We ran r2SCAN+rVV10//rev-vdW-DF2 on the reaction HN(CH3)2* → N(CH3)2* + H* on Mo/N-terminated β-Mo2N(001) (remark: the same calculation in rev-vdW-DF2 missed its lab check) and found that its E_TS − E_IS, with the adsorbed reactant as initial state is 1.09 eV and its energy of the activated complex relative to the reactant in the gas phase is -0.54 eV.